{"formula": "In2AlP3", "sg": "P3m1", "case": "neutral indium-site vacancy (site 2 of 2), 24-atom supercell, referenced to the pure elements", "xc": "vdW-DF-C09", "remark": "doubtful", "formation energy E_f [eV]": 3.7}